Task: estimate the r²SCAN+rVV10 result for triclinic Eu(OH)₃ (europium trihydroxide) (space group P-1).
Answer: theoretical energy band gap 0.5 eV

As measured, FeAl2 (P-1) has a formation enthalpy of -0.273 eV/atom (298 K).
Q: What does DFT (PBE) give for MoSi2-type FeAl₂ (space group I4/mmm)?
A: The formation energy is -0.4 eV/atom.

Task: estimate the r²SCAN+rVV10 result for rhombohedral Hf1 Hg1 S2 (space group R-3m).
Answer: formation energy -1.3 eV/atom

Q: What does r2SCAN meta-GGA give for cubic Cl6 Te1 Tl2 (space group Fm-3m)?
A: The bulk modulus B is 18 GPa.

Task: estimate the r²SCAN+U result for Fe5O6F2 (space group C2).
Answer: total magnetic moment per atom 0.3 μB per atom

Q: What does HSE06 hybrid DFT give for w-BN (space group P63mc)?
A: The total magnetic moment per atom is 0.0 μB per atom.

Q: What does r2SCAN meta-GGA give for monoclinic La1 Mn1 N3 Si1 (space group Cm)?
A: The total magnetic moment per atom is 0.0 μB per atom.

Task: estimate the r2SCAN meta-GGA result for monoclinic B1 Be2 F2 Li1 O3 (space group P2₁).
Answer: formation energy -3.0 eV/atom

Task: estimate the HSE06 hybrid DFT result for orthorhombic Br1 Cd1 F1 (space group Pmmn).
Answer: theoretical smallest valence-to-conduction band separation at the same k-point 3.32 eV

Task: estimate the r2SCAN meta-GGA result for orthorhombic Cu1 Rb1 Sb2 Te4 (space group Cmcm).
Answer: theoretical smallest valence-to-conduction band separation at the same k-point 0.14 eV

Task: estimate the HSE06 hybrid DFT result for monoclinic Al2 Lu1 Sb1 Te6 (space group Pm).
Answer: theoretical smallest valence-to-conduction band separation at the same k-point 1.30 eV

Task: estimate the r²SCAN, harmonic result for AgInS2 (space group R-3m) (element: Ag).
Answer: RMS displacement of Ag along one axis at 298 K (r2SCAN) 0.148 Å

Q: What does r²SCAN+rVV10 give for tetragonal Br4 C1 Mn4 (space group I-4)?
A: The maximum local moment m_max is 3.65 μB, the saturation magnetisation μ_0M_s is 0.00 T and the energy by which FM order is favored over the best competing order is -186 meV per magnetic atom.

Task: estimate the HSE06 hybrid DFT result for Cs2KLuCl6 (space group Fm-3m).
Answer: theoretical smallest valence-to-conduction band separation at the same k-point 6.67 eV

Task: estimate the r²SCAN+rVV10 result for triclinic Ca1 Cs1 H3 O3 (space group P1).
Answer: crystallographic density D_x 3.55 g/cm3, E_hull (compound itself excluded from the hull) 13 meV/atom and cohesive energy E_c 4.14 eV/atom

Task: estimate the r2SCAN meta-GGA result for KMn2CuSb2 (space group I41md).
Answer: formation energy -0.3 eV/atom